Computed values

Q: What does PET-OMAD-S (machine-learned potential) give for Hf8W (I4/mmm) (remark: without LO-TO splitting)?
A: The highest-frequency Γ mode without LO–TO splitting is 128 cm⁻¹.

Task: estimate the WC result for ZrNiGa (P-62m).
Answer: D(E) averaged from about 0.2 eV below to about 0.2 eV above E_F 0.425 states/eV per atom

Task: estimate the evGW0@r2SCAN result for SnSi4O9 (C2) (at 4.5 GPa).
Answer: calculated minimum direct band gap 5.553 eV

Q: What does Stillinger-Weber (force field) give for HgCd3S3Te (R3m) (remark: without LO-TO splitting)?
A: The highest-frequency Γ mode without LO–TO splitting is 371 cm⁻¹.